First-principles data

formula	space group	case	theory	result	lab value
HfTaC2	P4/mmm	with the lattice vectors of TiTaC2	LDA+SOC	electronic DOS in a window of about ±0.2 eV centered on the Fermi energy 0.266 states/eV per atom; average band velocity magnitude at E_F 7.785 10⁵ m/s	-
ZrN	P63/mmc	started as P-3m1	GGA-PBEsol	ΔE_f -1.92 eV atom⁻¹	ZrN (Fm-3m): formation enthalpy = -87 kcal/mol (298 K)